With GGA-PBEsol, we obtain for Sr2Pt5Zn5 in Amm2, orthorhombic (on the lattice of Sr2Pt5Cd5) an average nearest-neighbor distance of 2.736 Å and an avg. 1NN shell distance (Zn site) of 2.912 Å.
Calculations on ordered Zr0.25Ti0.75O2 in C222, orthorhombic with GW (G0W0 from PBE) yield a theoretical VBM–CBM gap of 3.65 eV.